At the r2SCAN level, Bi1 P2 S7 Tl1 (space group No. 14) shows a 6s orbital population per Tl atom (occupied states) of 2.0, a mean energy of the filled thallium 6s states measured from the valence band edge of -3.84 eV, a 6p orbital population per Tl atom (occupied states) of 0.8, a 6s orbital population per Bi atom (occupied states) of 2.0, a mean energy of the filled bismuth 6s states measured from the valence band edge of -9.75 eV and a 6p orbital population per Bi atom (occupied states) of 2.1. At the r2SCAN+U level, Ni1 O12 Pu3 Tl2 (space group No. 2) shows a 6s orbital population per Tl atom (occupied states) of 1.8, a mean energy of the filled thallium 6s states measured from the valence band edge of -3.40 eV, a 6p orbital population per Tl atom (occupied states) of 0.3, a mean energy of the filled thallium 6p states measured from the valence band edge of -2.95 eV, a 3d orbital population per Ni atom (occupied states) of 8.1 and a mean energy of the filled nickel 3d states measured from the valence band edge of -3.14 eV. According to r2SCAN, Ge1 In7 O8 Rh1 (space group No. 216) has a 4s orbital population per Ge atom (occupied states) of 0.6, a mean energy of the filled germanium 4s states measured from the valence band edge of -8.32 eV, a 4p orbital population per Ge atom (occupied states) of 1.0, a mean energy of the filled germanium 4p states measured from the valence band edge of -5.27 eV, a 2p orbital population per O atom (occupied states) of 4.9 and a mean energy of the filled oxygen 2p states measured from the valence band edge of -3.84 eV. According to r2SCAN, Al9 Cu2 Sr1 (space group No. 141) has a 3d orbital population per Cu atom (occupied states) of 9.7, a normalized first moment of the occupied Cu 3d projected density of states about E_F of -4.27 eV, a 3p orbital population per Al atom (occupied states) of 2.3 and a normalized first moment of the occupied Al 3p projected density of states about E_F of -4.18 eV. At the r2SCAN+rVV10 level, Br1 I5 Ti1 Tl2 (space group No. 107) shows a 6s orbital population per Tl atom (occupied states) of 2.0, a mean energy of the filled thallium 6s states measured from the valence band edge of -4.69 eV, a 6p orbital population per Tl atom (occupied states) of 0.8, a 3d orbital population per Ti atom (occupied states) of 2.6, a mean energy of the filled titanium 3d states measured from the valence band edge of -2.70 eV and a 5p orbital population per I atom (occupied states) of 5.2. At the r2SCAN level, Ba2AgF8 (space group Immm) shows a 4d orbital population per Ag atom (occupied states) of 8.9, a mean energy of the filled silver 4d states measured from the valence band edge of -2.81 eV, a 5p orbital population per Ba atom (occupied states) of 5.9, a mean energy of the filled barium 5p states measured from the valence band edge of -8.26 eV, a 2p orbital population per F atom (occupied states) of 5.6 and a mean energy of the filled fluorine 2p states measured from the valence band edge of -1.36 eV. According to r2SCAN+rVV10, C15H13BrN2O (space group No. 4) has a 2p orbital population per N atom (occupied states) of 3.8, a mean energy of the filled nitrogen 2p states measured from the valence band edge of -4.26 eV, a 4p orbital population per Br atom (occupied states) of 5.0 and a mean energy of the filled bromine 4p states measured from the valence band edge of -2.28 eV. At the r2SCAN level, Ca3PtGa3Sn2 (space group P-62m) shows a 5d orbital population per Pt atom (occupied states) of 9.1, a normalized first moment of the occupied Pt 5d projected density of states about E_F of -3.19 eV, a 4s orbital population per Ga atom (occupied states) of 1.2, a normalized first moment of the occupied Ga 4s projected density of states about E_F of -6.25 eV, a 4p orbital population per Ga atom (occupied states) of 2.4 and a normalized first moment of the occupied Ga 4p projected density of states about E_F of -3.03 eV.